{"compound": "B2 MnNi", "system": "+3% strain applied along the [111] axis", "method": "r2SCAN-L", "net magnetic moment [μB per atom]": 2.3}
{"compound": "AlN", "space_group": "F-43m", "system": "+1.2% shear strain between [001] and [110]", "method": "PBEsol", "energy relative to the unstrained cell [meV/atom]": 0.843, "shear stress [GPa]": 2.147}
{"compound": "Zn₂SnCdTe₄", "space_group": "I4̄", "system": "+1.5% strain along [001], no Poisson relaxation", "method": "r2SCAN", "calculated smallest direct gap [eV]": 1.535}
{"compound": "Co2Ge2STe3", "space_group": "R3m", "method": "SevenNet-0 (machine-learned potential)", "volume [Å³ per atom]": 23}
{"compound": "BeMg₂P₂", "space_group": "P3m1", "method": "TASK", "mean electron effective mass [electron masses]": 0.57}
{"compound": "PbCd₂S₂Se", "space_group": "P1", "method": "PBEsol", "remark": "doubtful", "static dielectric constant": 50}
{"compound": "Ba2SrWO6", "space_group": "R-3", "method": "PBEsol", "remark": "without LO-TO splitting", "highest zone-center phonon frequency [cm⁻¹]": 799}
{"compound": "InCu₄La", "space_group": "F4̄3m", "method": "MACE-MPA-0 (machine-learned potential)", "volume [Å³ per atom]": 17}
{"compound": "AlGa₂Ti", "space_group": "I4̄m2", "method": "PBEsol", "calculated band gap [eV]": 0.0}
{"compound": "NiCuHf", "space_group": "I4mm", "method": "PBEsol", "remark": "without LO-TO splitting", "highest zone-center phonon frequency [cm⁻¹]": 218}
{"compound": "rhombohedral AlBiO₃", "system": "(112̄0) in-plane biaxial strain of +2.4%", "method": "r2SCAN", "strain normal to the (11-20) plane [%]": -0.965}
{"compound": "Pt₃Ti₃Ge₂Si", "space_group": "P3m1", "method": "MS2", "remark": "doubtful: it includes the strain energy of another functional's geometry", "formation energy [eV per atom]": -0.9}